DFT results

monoclinic titanium tin selenide (TiSn2Se6) (C2/m), two-dimensional structure, 1 ML
functional: PBE+D3(BJ)
enthalpy of formation: -0.46 eV per atom

tetragonal lanthanum oxyiodide (LaOI) (P4/nmm)
functional: DFT (LDA)
enthalpy of formation: -3.14 eV per atom

cubic sodium hexafluoroarsenate (NaAsF6) (Fm-3m)
functional: PET-MAD-S 1.6 (machine-learned potential)
enthalpy of formation: -2.59 eV per atom

vanadium dioxide(R)
functional: DFT-PBE
remark: doubtful: it includes the strain energy of another functional's geometry
enthalpy of formation: -2.40 eV per atom
experiment: formation enthalpy = -2.46 eV/atom (tetragonal)

SnGeO4 (P-421m)
functional: DFT-PBEsol
enthalpy of formation: -1.75 eV per atom

monoclinic lead tin sulfide (Pb4SnS5) (C2/m)
functional: MACE-MPA-0 (machine-learned potential)
enthalpy of formation: -0.51 eV per atom

trigonal Ge3Si2C3 (P3m1)
functional: PET-OMat-S (machine-learned potential)
enthalpy of formation: 0.39 eV per atom

α-PbO2-type tin dioxide (Pbcn)
functional: DFT-r2SCAN
remark: doubtful: it includes the strain energy of another functional's geometry
enthalpy of formation: -1.88 eV per atom
experiment: SnO2 (tetragonal, P42/mnm): formation enthalpy = -2.006 eV/atom (298 K)

orthorhombic Ta-W-Mo compound TaWMo (Fmm2)
functional: DFT-PBE
enthalpy of formation: -0.08 eV per atom

triclinic platinum gold tin germanide (PtAuSn3Ge5) (P1)
functional: PET-OMat-S (machine-learned potential)
enthalpy of formation: -0.06 eV per atom

GaAlPSb (R3m)
functional: DFT-PBEsol
enthalpy of formation: -0.18 eV per atom

orthorhombic zirconium titanium carbide (Zr2TiC3) (Immm)
functional: RPBE
remark: doubtful: it includes the strain energy of another functional's geometry
enthalpy of formation: -0.83 eV per atom